r2SCAN gives Co2 Pt3 (I4/mmm) a mean Bader atomic volume of cobalt of 9.8 Å^3 and a mean Bader atomic volume of platinum of 16.4 Å^3.

r2SCAN predicts that TiNb2In (P4/mmm) has a mean Bader atomic volume of titanium of 12.1 Å^3, a mean Bader atomic volume of niobium of 19.3 Å^3 and a mean Bader atomic volume of indium of 22.6 Å^3.

r2SCAN gives MgAu6Zn6 (P6/mmm) a mean Bader atomic volume of magnesium of 6.5 Å^3, a mean Bader atomic volume of gold of 22.4 Å^3 and a mean Bader atomic volume of zinc of 11.7 Å^3.

r2SCAN predicts that La5 Sn3 Y1 (P6_3/mcm) has a mean Bader atomic volume of lanthanum of 27.5 Å^3, a mean Bader atomic volume of yttrium of 23.1 Å^3 and a mean Bader atomic volume of tin of 42.3 Å^3.